Computed values

With HSE06 hybrid DFT, we obtain for intermetallic LiYPdSn (space group No. 216) an enthalpy of formation of -0.94 eV per atom.
Calculations on As (space group Cmmm) with GGA-PBE yield a theoretical density of 6.04 g/cm3, an E_compound − E_competing phases of 171 meV/atom, an energy of cohesion of 2.80 eV per atom and a N(E_F) of 0.46 per eV per atom. Experiment gives As (R-3m) a cohesive energy of 3.14 eV per atom (sublimation energy). Experiment gives As (trigonal, R-3m) a density of 5.7 g/cm³ (native mineral).